r2SCAN meta-GGA run on amorphous mixed oxide of indium, gallium and zinc in the atomic proportions 4:2:3, O atom (bonded to 2 Ga and 1 Zn at 1.82 to 1.96 Å), defect-free quenched configuration #4 (remark: such values missed their lab check; a learned potential made the glass) finished: ¹⁷O C_Q = 4.85 MHz, electric field gradient asymmetry parameter = 0.48
HSE06-D3(BJ)//r2SCAN+rVV10 run on a-SiO2 with an OH site density of 4.1 sites/nm², reaction O-H* + Hf(NMe2)4 → O-Hf(NMe2)3* + HNMe2 (Hf(NMe2)4 = tetrakis(dimethylamido)hafnium) at a full inhibitor layer of butyl(dimethylamino)dimethylsilane (bound by SiMe2(nBu)(NMe2) + H* → SiC6H15* + C2H7N; 2.1 per nm²), less one molecule per cell,, surface cell area 1.45 nm² (remark: not checked against measurements; from a constrained structure, not a true saddle; one patch of a glass that a learned potential made; the slab has a lower form) finished: transition-state level, with the zero of energy at the separated reactants = -1.02 eV, Ea from the adsorbed state = 0.18 eV
PBEsol (partly with r2SCAN force constants) + T-matrix and Boltzmann transport run on beta-gallium oxide in C2/m, Ga-site Sb, octahedral Ga site, +2 charge state, free-carrier scattering neglected, defect concentration 1×10²⁰ cm⁻³, directionally averaged (remark: the same calculation in r2SCAN missed its lab check on dopants that give free carriers; the defect's scattering is probably a little low) finished: κph at 300 K for a 20 nm phonon-boundary scattering length = 5.36 W m⁻¹ K⁻¹, κph at 300 K for a 100 nm phonon-boundary scattering length = 8.58 W m⁻¹ K⁻¹, κph at 300 K for a 1000 nm phonon-boundary scattering length = 12.9 W m⁻¹ K⁻¹
ωB97M-V//ωB97X-D3(BJ) run on the gas-phase dissociative electron attachment e⁻ + Si(O)H2 → SiH2 + O⁻ (remark: not checked against measurements) finished: thermochemical threshold at 0 K = 4.72 eV
r2SCAN on r2SCAN+rVV10 geometries run on amorphous Al2O3 with 7.2 F per nm², surface Al atom (bonded to F and 4 O, and to S of the adsorbate; 1.8 Å below the adsorbate-free surface's top heavy atom) beside intact adsorbed H2S, coverage 0.90 per nm² (remark: one small patch, and a learned potential made the glass; the surface is metastable, as it has a lower form; a bond of the surface opens) finished: ground-state partial charge on Al from Bader analysis = 2.50 e, Bader charge of Al with the core hole (hole charge included) = 2.86 e
ωB97X-D3(BJ) run on reactant complex of the gas-phase protolysis CuCl + CH3CH(CH3)OH → Cu(CH3CH(CH3)O) + HCl, multiplicity = 1 finished: d(Cu–Cl) for the bond broken by the reaction = 2.09 Å, Mayer bond order for the copper–chlorine bond that undergoes cleavage in the reaction = 0.97, d(H–O) for the bond broken by the reaction = 0.97 Å, Mayer bond order for the hydrogen–oxygen bond that undergoes cleavage in the reaction = 0.95, r(Cu–O) for the bond made in the reaction = 1.96 Å, Cu-O Mayer bond order (bond formed by the reaction) = 0.37
DFT (PBEsol) run on Ag in Fm-3m, Ti on Ag's site (remark: it's magnetic in only some functionals) finished: on-site magnetic moment of the Ti point defect, component along the net moment of the supercell = 0.72 μ_B
optB88-vdW//rev-vdW-DF2 run on the reaction MoCp2Cl2* + BH2* → MoCp2Cl* + BH2Cl* on Mo(110) (remark: the same calculation in rev-vdW-DF2 missed its lab check; the barrier may be far too high, as the path may not begin at the reactant's lowest pose) finished: activation energy Ea (reference: reactants adsorbed separately) = 1.70 eV
transition-state theory on r2SCAN+rVV10 run on Cu2O(100) with a bridging OH density of 5.6 nm⁻², as a model of the native oxide on Cu, reaction O-[C6H11]* + Hf(NMe2)4 → O-Hf(NMe2)3* + [C6H11]NMe2 (Hf(NMe2)4 = tetrakis(dimethylamido)hafnium) at a full inhibitor layer of 3-hexyne (bound by hexyne + H* → C6H11*; 2.8 per nm²), 1.43 nm² slab cell, gas phase at 10 Pa (remark: not checked against measurements; a higher saddle may lie on the way; from a constrained structure, not a true saddle; with estimated vibrations) finished: log10 of the forward prefactor in s⁻¹ at 250 °C, with the adsorbed state as the initial state = 9.9, log10(k/s⁻¹) from the adsorbed state at 250 °C = -17.5
r2SCAN meta-GGA run on one N atom replacing one O atom in amorphous In-Ga-Zn oxide (In:Ga:Zn atomic ratio 1:4:1), charge -1, as a nitride ion, with N bonded to Ga at 1.89 Å, Ga at 1.92 Å, Ga at 1.93 Å, Ga at 2.19 Å (remark: a learned potential made the glass) finished: ω_max of the defect (harmonic, host fixed) = 716 cm^-1, q_Bader of that N = -1.62 e
rev-vdW-DF2 run on NbBr5 adsorbed on the (10-12) facet of NbSi2 with Si as the terminating layer (remark: some starts fell apart, so it may be short-lived) finished: ΔE_ZPE upon adsorption = 0.01 eV, q_Bader(ads) = -1.18 e, adsorption-induced work function change at a coverage of one adsorbate per 1.53 nm² = 0.51 eV, highest unscaled harmonic adsorbate frequency ω_max = 217 cm^-1
r2SCAN on r2SCAN+rVV10 geometries run on clean NiSi(010) (Pnma setting, b the shortest axis), Si atom (in ClH2Si; bonded to 2 H and Cl, and to Si of the surface) of reacted SiH2Cl2 (split into ClH2Si (on Ni and Si) and Cl (on Si)), adsorption density 0.89 nm⁻² (remark: the thin slab distorts; the surface is metastable, as it has a lower form; other products may be lower) finished: ground-state partial charge on Si from Bader analysis = 1.75 e, Bader charge of Si with the core hole (hole charge included) = 0.91 e, ΔN_Bader of the adsorbate (core-hole state minus ground state, overestimates charge transfer) = 0.88
r2SCAN meta-GGA run on one N atom replacing one O atom in amorphous Ga-Zn oxide (Ga:Zn atomic ratio 1:5), O site, first coordination shell in the undefected structure: 2 Ga (1.82, 1.84 Å) + 1 Zn (1.98 Å) (remark: a learned potential made the glass; not checked against measurements, and a related check on crystals missed; a single hole may be bound too weakly; one site in one model; the holes would rather be in the valence band) finished: correlation energy U including structural relaxation = 1.31 eV
r2SCAN+rVV10 run on unsupported (011) nanosheet comprising 12 cationic layers of orthorhombic Pca21-ZrO2, c as the polar axis, unpassivated, surface polarity assigned as cleaved (remark: this method missed its lab check; the film left that phase as it relaxed, and what it became depends on the search) finished: relaxation of the metal-layer spacing d_7,8 compared with the bulk crystal (first layer on the positive side of the polarization) = -23.6 %, relaxation of the metal-layer spacing d_8,9 compared with the bulk crystal (first layer on the positive side of the polarization) = 30.8 %, relaxation of the metal-layer spacing d_9,10 compared with the bulk crystal (first layer on the positive side of the polarization) = -26.9 %, relaxation of the metal-layer spacing d_10,11 compared with the bulk crystal (first layer on the positive side of the polarization) = 39.0 %, relaxation of the metal-layer spacing d_11,12 compared with the bulk crystal (first layer on the positive side of the polarization) = -36.5 %
PBEsol (partly with r2SCAN force constants) + T-matrix run on indium gallium zinc oxide (ZnInGaO4) in R3m, O-site P, ordered configuration, O site with Ga_3Zn_1 coordination, +1 charge state, with off-site relaxation of P (remark: not checked against measurements; the defect's scattering is probably a little low; a weak resonance can come from the cell's size; the real, disordered material conducts heat much less well) finished: frequency of resonant phonon scattering = 2.1 THz
HSE06 hybrid DFT run on polar orthorhombic Hf0.5Zr0.5O2 (space group Pca2_1) with 6.25% of the cations replaced by Y and 6.25% by Ta, cell and ions relaxed to zero stress, single Hf14Zr14Y2Ta2O64 SQS cell, single-domain state, 1 along the long axis, 3 along P measured from the fluorite phase (remark: not checked against measurements) finished: e33 piezoelectric coefficient = -1.36 C/m², e31 piezoelectric coefficient = -2.04 C/m², e32 piezoelectric coefficient = -1.57 C/m², e15 piezoelectric coefficient = -0.32 C/m², e24 piezoelectric coefficient = 0.60 C/m²
r2SCAN-D4/SMD//B3LYP-D4 with no outer waters run on aqueous complexation of [Ni(H2O)6]²⁺ by C6H5O7³⁻ yielding [Ni(C6H5O7)(H2O)3]⁻ plus 3 H2O, ligand, in any protonation state: citrate (remark: the same calculation in ωB97M-V/SMD missed its lab check; the method's mean absolute error on like measurements is 8.8 log units) finished: log10 of the association constant at 25 °C = 23.3
r2SCAN+rVV10 run on NH3 on bare h-La2O3(0001), adsorbed without dissociation, 0.83/nm² finished: total Bader charge summed over the adsorbate atoms, net of nuclear charge = 0.04 e, shift in the local vacuum level above the surface upon adsorption = -0.52 eV
r2SCAN meta-GGA run on B2 ruthenium aluminide in Pm-3m, Al-site Hf (remark: not checked against measurements) finished: principal value of the isotropic elastic dipole tensor, P (positive = expansive) = 10.6 eV
BEEF-vdW on rev-vdW-DF2 geometries run on bare Au(111) substrate, ordered monolayer of the carboxylic acid C13H26O2 (R-COOH → RCOO* + ½ H2, R = dodecyl), Γ = 3.92 molecules nm⁻², 2/cell (remark: this kind of calculation missed its lab check; such changes were mostly too negative; without the herringbone reconstruction) finished: work function difference (coated minus uncoated) = -0.55 eV
r2SCAN meta-GGA run on ScN in Fm-3m, slip by 1/2[1-10] on (111) (remark: not checked against measurements) finished: unstable stacking fault energy γ_usf with relaxation only normal to the slip plane = 2778 mJ/m², normalized displacement at the GSFE curve maximum, with atoms relaxed only normal to the fault plane = 0.5, τ_max (relaxed only along the normal) = 27.16 GPa
r2SCAN meta-GGA run on scandium and fluorine co-doped monoclinic Hf0.5Zr0.5O2 (P21/c) with cation-site and anion-site dopant fractions of 6.25% and 3.12% respectively, zero stress, one Hf15Zr15Sc2O62F2 special quasirandom structure (SQS) (remark: not checked against measurements) finished: relative energy (polar Pca2_1 phase = 0) = -53.6 meV per formula unit
HSE06 on r2SCAN+rVV10 geometries run on a free-standing (010) film of 2 cation layers cut from monoclinic (P21/c) HfO2, bare (remark: not checked against measurements; it may have no barrier to the lower form; only metastable; the k-mesh can miss a band edge) finished: average bulk-based EA of the two surfaces = 2.49 eV
PBEsol (partly with r2SCAN force constants) + T-matrix and Boltzmann transport run on zinc blende boron phosphide in F-43m, B-site Sb, 1 × 10²⁰ cm⁻³ defects in the +1 charge state, 1 unpaired electron each, excluding scattering by free carriers (remark: the same calculation in r2SCAN missed its lab check on dopants that give free carriers; leaves out scattering by the defect's spin or reorientation; from a small supercell, whose images affect the defect strongly) finished: κph at 300 K for a 20 nm phonon-boundary scattering length = 26.0 W m⁻¹ K⁻¹, κph at 300 K for a 100 nm phonon-boundary scattering length = 56.7 W m⁻¹ K⁻¹, κph at 300 K for a 1000 nm phonon-boundary scattering length = 89.3 W m⁻¹ K⁻¹
r2SCAN+rVV10 run on 5-atom Ni cluster on the TiN(111) surface terminated with a monolayer of O substituting for the next N layer, adsorption only, no surface reaction (remark: this method missed its lab check; an idealized termination) finished: energy of the heaped or upright form less the flat-lying form = -0.20 eV
optB88-vdW//r2SCAN+rVV10 run on clean tungsten (110) surface, reaction Ru(acac)2(CO)2 → Ru(acac)(CO)2* + acac* (Ru(acac)2(CO)2 = bis(acetylacetonato)dicarbonylruthenium), surface cell area 1.48 nm² (remark: not checked against measurements) finished: energy change of reaction from isolated reactants to adsorbed products = -4.88 eV
ωB97M-V//ωB97X-D3(BJ) run on gaseous GaMe2(NHMe), name: dimethyl(methylamido)gallium (remark: the ion is at best metastable) finished: Ga 4p character of the excess-electron orbital in the relaxed anion = 44 %, Ga 4s character of the excess-electron orbital in the relaxed anion = 15 %, N 2p character of the excess-electron orbital in the relaxed anion = 8 %, H 1s character of the excess-electron orbital in the relaxed anion = 7 %, C 2p character of the excess-electron orbital in the relaxed anion = 6 %, excess-electron orbital weight outside the occupied free-atom shells (relaxed anion) = 17 %
r2SCAN+rVV10 run on tricarbonyl(2,3-dimethylbutadiene)ruthenium adsorbed on Si(100)-(2×1), with one H on each dimer atom, adsorbed without dissociation, 0.85/nm² finished: total Bader charge summed over the adsorbate atoms, net of nuclear charge = -0.04 e, shift in the local vacuum level above the surface upon adsorption = -0.27 eV
r2SCAN-D4//ωB97X-D3(BJ) run on gas-phase dissociative ionization e⁻ + tBuNH2 → CH3C(CH2)(CH3)NH2⁺ (rearranged) + H + 2 e⁻, parent molecule: tert-butylamine finished: thermochemical threshold at 0 K = 9.04 eV
r2SCAN on HSE06 geometries run on ordered Hf0.5Zr0.5O2 in Pc, vacancy–Al complex (V_O–Al_Zr), polar orthorhombic phase, Hf and Zr in alternate (001) planes, charge +2, spin 1/2, on the O site with 2 Hf and 2 Zr at a mean 2.19 Å, about C1 symmetry, nucleus: Zr with 7 O at 2.04 to 2.29 Å, 3.69 Å from the atom with the most spin finished: ⁹¹Zr nuclear quadrupole coupling constant (NQCC) = -20.2 MHz, spin density integrated over the atom's Voronoi cell = -0.001 electrons
scalar-relativistic r2SCAN run on free pair of neutral sulfur and cadmium atoms, lowest state found, positive when the dipole vector (− to +) points toward Cd finished: dipole moment at R = 0.25 Å = -1.23 D, dipole moment at R = 0.3 Å = -0.17 D, dipole moment at R = 0.35 Å = -1.79 D, dipole moment at R = 0.4 Å = -2.26 D, dipole moment at R = 0.45 Å = -2.47 D, dipole moment at R = 0.5 Å = -0.96 D
r2SCAN meta-GGA run on a-In-Ga-Zn-O (In:Ga:Zn = 1:3:2) containing an F_i defect, defect charge -1, fluoride anion with Ga–F and In–F bonds of 2.04 and 2.24 Å, respectively (remark: a learned potential made the glass) finished: ω_max of the defect (harmonic, host fixed) = 349 cm^-1, q_Bader of that F = -0.80 e